Calculated properties

When an adlayer of Cp on Al/Cu-terminated θ-CuAl2(101) (1.41 nm² cell) is calculated with RPBE//rev-vdW-DF2 (remark: not checked against measurements; the surface itself rearranges), the average formation energy per adsorbate at a coverage of 5.0 nm⁻², relative to gas-phase CH₄ and H₂ is 7.49 eV.